EAM (force field) predicts that NiFe (R-3m) (+1% biaxial strain in the (0001) plane) has an E_strained − E_unstrained of 2.253 meV atom⁻¹ and a direction-averaged in-plane stress σip (positive for tension) of 3.120 GPa.

DFT (PBE) predicts that Mg4SeTe3 (P3m1) (-1% biaxial strain in the (0001) plane) has an E_strained − E_unstrained of 1.305 meV atom⁻¹ and a direction-averaged in-plane stress σip (positive for tension) of -0.638 GPa.

DFT (PBEsol) gives wurtzite ZnTe (P6_3mc) ((0001)-plane biaxial strain: -1.5%) an E_strained − E_unstrained of 4.556 meV atom⁻¹ and a direction-averaged in-plane stress σip (positive for tension) of -1.683 GPa.

MACE-MPA-0 (machine-learned potential) gives rhombohedral La4Y2O9 (R3) ((0001)-plane biaxial strain: +0.5%) an E_strained − E_unstrained of 0.544 meV atom⁻¹ and a direction-averaged in-plane stress σip (positive for tension) of 1.102 GPa.

SevenNet-l3i5 (machine-learned potential) predicts that orthorhombic Co3Ni2Si10 (Immm) ((100)-plane biaxial strain: -2%) has an E_strained − E_unstrained of 6.823 meV atom⁻¹ and a direction-averaged in-plane stress σip (positive for tension) of -4.423 GPa.

RPBE predicts that orthorhombic Ta2O5 (Cmmm) ((100)-plane biaxial strain: +2%) has an E_strained − E_unstrained of 15.30 meV atom⁻¹ and a direction-averaged in-plane stress σip (positive for tension) of 8.455 GPa.

DFT (PBEsol) predicts that monoclinic In8P3As2Sb3 (Pm) ((100)-plane biaxial strain: +3%) (remark: doubtful) has an E_strained − E_unstrained of 15.83 meV atom⁻¹.

PET-OMat-S+D3(BJ) (machine-learned potential) predicts that Sc6InAlN8 (Pmmm) (-1.5% uniaxial strain along [100]) has an E_strained − E_unstrained of 3.099 meV atom⁻¹ and an axial stress under uniaxial loading (tensile positive) of -5.968 GPa.